Computed values

Ru2CuAl6 in C2/m (at a pressure of 10 GPa) was studied in GGA-PBE, where its a-axis lattice constant equals 8.814 Å, its unit cell dimension b equals 3.119 Å, its unit-cell edge length c equals 9.334 Å, its D_calc equals 5.910 g cm⁻³, its average distance from each atom to its closest neighbor equals 2.555 Å and its minimum first-shell distance around Ru equals 2.555 Å.

HfNb4N5 in I4/mmm (at a pressure of 6 GPa) was studied in GGA-PBE, where its a-axis lattice constant equals 3.104 Å, its unit-cell edge length c equals 22.43 Å, its D_calc equals 9.528 g cm⁻³, its average distance from each atom to its closest neighbor equals 2.190 Å, its minimum first-shell distance around Nb equals 2.192 Å and its longest Nb bond length in the first coordination shell equals 2.390 Å.